Simulation summary

Formula & Symmetry & Case & Functional & Result \\
\hline
wurtzite ZnS & P63mc & - & r²SCAN & lowest q = 0 optical phonon frequency ν$_{opt}$ (minus sign if imaginary) 71.36 cm⁻¹ \\
FeCoNi$_{2}$ & P$\bar{3}$m1 & - & AM05 & average volume per atom 10.5 Å^3/atom \\
Cs2PbSnBr6 & Fm-3m & -0.8% uniaxial strain along [001] & MACE-MPA-0+D3(BJ) (machine-learned potential) & average volume per atom 40.4 Å^3/atom \\
Co6TiSiGe5 & P6mm & at 10 GPa & LDA & calculated VBM–CBM gap 0.00 eV \\
ordered BiSbS$_{1.5}$Te$_{1.5}$ & R3m & - & LDA & calculated direct band gap 0.424 eV \\
TaSSe & P63mc & - & PBE+D3(BJ) & DOS near E$_{F}$ (about ±0.2 eV) 0.794 states/eV per atom; Hill shear modulus 28.20 GPa; VRH-averaged elastic modulus E 72.25 GPa; stiffness matrix element C11 180.8 GPa; stiffness matrix element C12 59.45 GPa; stiffness matrix element C13 7.39 GPa \\
ordered W$_{0.5}$Mo$_{0.5}$S$_{1.25}$Se$_{0.75}$ & P3m1 & (0001) biaxial strain, ε$_{∥}$ = +3.6%, ε$_{⊥}$ = 0 & rVV10 & lowest q = 0 optical phonon frequency ν$_{opt}$ (minus sign if imaginary) 13.85 cm⁻¹ \\
Eu$_{3}$GaO & Pm$\bar{3}$m & +3% uniaxial deformation along [111] & PBE & maximum site-projected spin moment 6.596 μB; strain-induced change in total energy 4.547 meV per atom; tension-positive uniaxial stress 2.098 GPa \\